Simulation summary

With r2SCAN meta-GGA, we obtain for Pb incorporated on the Al sublattice in K2AlH5 (P4/mmm, #123) (1 of 4 replaced) a length of lattice vector a of 5.937 Å, a unit-cell edge length c of 3.750 Å, an average nearest-neighbor distance at the 6-coordinate dopant site of 2.084 Å and a per-atom volume change ΔV/V0 of 7.270 %.
With PET-OMat-S (machine-learned potential), we obtain for Ta3W2Mo3 (Immm) a K0 of 241 GPa.